{"formula": "Au (gold)", "sg": "#225", "case": "silver replacing gold at the 60-degree (1/2)⟨110⟩ dislocation, b = 1/2⟨110⟩, ξ ∥ ⟨110⟩, (111) glide plane, defect repeated periodically every 8.7 Å along the line", "xc": "PBEsol", "distance from Ag to its nearest atom (at the core) [Å]": 2.82, "Löwdin charge of Ag (at the core) [e]": 0.30, "distance of its best site from the core's centre [Å]": 3.0, "excess Voronoi volume of its best site in the clean core [%]": 3.0}
{"formula": "CdTe (F-43m) with N on 1.56% of the Te sites (2.3×10²⁰ cm⁻³)", "case": "periodic array of neutral dopants, at the undoped r2SCAN+rVV10 lattice, no spin-orbit coupling", "xc": "LAK on r2SCAN geometries", "remark": "not checked against measurements", "number of free holes per dopant": 1}
{"formula": "W2C (tungsten hemicarbide)", "sg": "#162", "case": "migration of the Re interstitial", "xc": "r2SCAN", "Bader charge of Re (in the lowest state) [e]": 0.17, "magnetic moment of Re (in the lowest state) [μB]": 0, "relaxation volume (in the lowest state) [Å³]": 16.1, "shortest Re-C distance (in the lowest state) [Å]": 2.14, "shortest Re-W distance (in the lowest state) [Å]": 2.38}
{"formula": "amorphous Al2O3 with a surface OH density of 7.2 nm⁻²", "case": "surface O atom (bonded to 3 Al; accepting an H bond from O; 2.9 Å below the adsorbate-free surface's top heavy atom) beside intact adsorbed W(CO)6, areal coverage of 0.90 per square nanometer", "xc": "HSE06 ΔSCF on r2SCAN+rVV10 geometries", "remark": "its lab check passed, but had no case like this; one small patch, and a learned potential made the glass; the surface is metastable, as it has a lower form; a bond of the surface opens", "core-level O 1s binding energy (from the vacuum level of the adsorbate-free surface, calibrated to one measured line) [eV]": 535.75, "core-level O 1s binding-energy shift (relative to the substrate's own line) [eV]": -0.24}
{"formula": "SiH4* → SiH3* + H* on Mo(321) precovered with 7.2 Cl/nm²", "case": "slab cell with a surface area of 1.11 nm²", "xc": "optB88-vdW//rev-vdW-DF2", "remark": "the same calculation in rev-vdW-DF2 missed its lab check on clean surfaces' barriers; an adsorbed state may be short-lived; it may split as it lands", "activation barrier from the adsorbed reactant [eV]": 0.02}
{"formula": "Al(iPr-amd)I2* on Ni2Al3(10-11), Al termination", "case": "iPr-amd: N,N'-diisopropylacetamidinate", "xc": "rev-vdW-DF2", "remark": "some starts fell apart, so it may be short-lived", "shortest bond from adsorbate Al to surface Al [Å]": 2.46, "shortest bond from adsorbate C to surface Al [Å]": 2.10, "shortest bond from adsorbate N to surface Al [Å]": 2.09, "shortest bond from adsorbate I to surface Al [Å]": 2.79, "Al-C bond length within the adsorbate [Å]": 2.49, "longest C-C bond length within the adsorbate [Å]": 1.54}
{"formula": "wet-etch step in which H3PO4 in water breaks the Sn-O bond of the SnO2 cluster model Sn(OH)3-OSn(OH)3", "case": "no further explicit waters, etchant at 1 mol/L, an alternative to the lowest path found, a path on which the metal first binds the new group", "xc": "LC-ωPBE-D3(BJ)/SMD//B3LYP-D4", "remark": "this method missed its lab check; the metal has fewer neighbors than in many solids, so may react far more easily than its film; the metal may hold too few waters; ωB97M-V's barriers on metals are below measured ones; forms with a further bridge, which can be much lower, were left out", "Gibbs energy barrier at 25 °C (largest rise from the reactants or any minimum reached first) [kJ/mol]": 47.8}
{"formula": "bare (110) face of AlAs", "case": "reaction NH3(g) → NH2* + H* (dissociative adsorption; NH2 goes to the Al atom and H to the As atom) at two bonded surface atoms (bare Al and bare As), A_cell = 1.36 nm²", "xc": "r2SCAN+rVV10", "zero-point correction to the activation barrier (from the adsorbed state) [eV]": -0.23, "zero-point correction to the transition-state energy (relative to the separated reactants) [eV]": -0.10, "zero-point correction to the adsorption energy before reaction [eV]": 0.13, "zero-point correction to the reaction energy (from the separated reactants to the product) [eV]": -0.07}
{"formula": "GaN (gallium mononitride)", "case": "N-Sc pair (N_i–Sc_Ga), charge +2, spin 1/2, about Cs symmetry, nucleus: Ga with 3 N at 1.87 Å, 2.56 Å from the atom with the most spin", "xc": "HSE06", "quadrupole coupling eQVzz/h of ⁶⁹Ga [MHz]": 108, "field-gradient asymmetry η": 0.05, "net spin on the atom (in its Voronoi cell) [electrons]": -0.001, "net p spin on the atom (in its PAW sphere) [electrons]": -0.001}
{"formula": "HfO2 (hafnium dioxide)", "sg": "#29", "case": "H-Ta pair (H_i–Ta_Hf), charge -3, spin 1/2, about C1 symmetry, nucleus: Ta with 1 H at 1.79 Å and 6 O at 2.11 to 2.35 Å, part of the defect and with the most spin", "xc": "PBEsol on HSE06 geometries", "remark": "transition-metal guests' couplings missed their lab check; much of the isotropic part may be the PAW potential's error; the PAW potential made test molecules' isotropic parts too large; the electron may be partly the host's own; the orbital term is left out, and may be large; the isotropic part lacks core polarization", "isotropic ¹⁸¹Ta hyperfine coupling a [MHz]": -149}
{"formula": "CuCl(s)", "sg": "F-43m", "case": "etch reaction CuCl(s) + CH4(g) → Cu(CH3)(g) + HCl(g)", "xc": "ωB97M-V//r2SCAN+rVV10", "remark": "only r2SCAN+rVV10 has a lab check's verdict", "overall reaction energy per atom removed [eV]": 3.90}
{"formula": "anatase titanium(IV) oxide", "sg": "#141", "case": "Cr-for-Ti substitution (CrTi), total magnetic moment 1 μB for q = +3 and 2 μB for q = +2", "xc": "r2SCAN", "remark": "the same atoms are lower as another defect; the spin is unsure; a lower electronic state was found; the host also self-traps holes; such energies were too low in their lab check", "vertical photoionization energy (hole release from charge +3) [eV]": 1.43}
{"formula": "aqueous cleavage of the Si-O bond of Si(SiH3)3-OH (a cluster model of silicon) by water (helped by H3PO4)", "case": "with 3 extra water molecules treated explicitly, 1 mol L⁻¹ etchant, direct pathway involving no adduct", "xc": "ωB97M-V/SMD//B3LYP-D4", "remark": "this method missed its lab check", "electronic energy of the reactant complex relative to the separated reactants [kJ/mol]": -43.7, "electronic energy of the transition state relative to the separated reactants (Si-O forms, Si-O breaks and 2 H transfers) [kJ/mol]": 10.1, "electronic energy of the product complex relative to the separated reactants [kJ/mol]": -43.0}
{"formula": "bare Si(100), with buckled dimers (p(2×2))", "case": "one impact of a neutral 25 eV Br atom, incident along the normal, aimed at a point 0.1 Å from the highest Si atom, on a line that passes 0.10 Å from Si at the top and 1.82 Å from Si 1.4 Å below the top, slab at 0 K, depths below the host's highest atom, negative above it", "xc": "r2SCAN molecular dynamics", "remark": "one trajectory, not a mean", "gain in potential energy (at 1.1 fs) [eV]": -0.60, "gain in potential energy (at 9.1 fs) [eV]": -1.08, "gain in potential energy (at 17 fs) [eV]": -2.15, "gain in potential energy (at 24.7 fs) [eV]": -2.73, "gain in potential energy (at 33 fs) [eV]": 4.34, "gain in potential energy (at 48 fs) [eV]": 0.08}
{"formula": "amorphous GaZnO_x (Ga/Zn = 5/1)", "case": "O atom (bonded to 3 Ga; 3.53 Å from the defect) at interstitial H (charge -1; as a hydroxyl; nearest metals Ga at 2.4 Å, Ga at 2.6 Å, Zn at 2.7 Å, Ga at 3.0 Å and Ga at 3.2 Å)", "xc": "HSE06 on r2SCAN geometries", "remark": "such values missed their lab check; a learned potential made the glass; metals trap two of the electrons; includes a lasting rearrangement of the glass", "quadrupole coupling C_Q of ¹⁷O [MHz]": 7.20}
{"formula": "ferroelectric Pca2_1 Hf0.5Zr0.5O2(001) film sandwiched between W(110) electrodes under short-circuit conditions", "case": "8 cation planes thick, ordered alloy, bcc W strained to fit the film, abrupt single-domain model, polarization counted from cubic fluorite, with Sr in place of all the outermost cations and 1 O removed for each outermost cation at its top interface, polarized away from the top interface, at the interface that the polarization points toward", "xc": "r2SCAN+rVV10", "remark": "not checked against measurements", "areal density of contacts from the film's Hf to the electrode's W [per nm²]": 15.1, "shortest length of contacts from the film's Hf to the electrode's W [Å]": 2.84, "mean length of contacts from the film's Hf to the electrode's W [Å]": 3.29}